Computed values

- monoclinic Nb2SnReSe8 (No. 8), +0.75% uniaxial deformation along [010]: rev-vdW-DF2 (remark: doubtful: the average over energy may be far from the value at the Fermi level itself, and can even change the other way) density of states within about 0.4 eV of the Fermi energy 0.426 states/eV per atom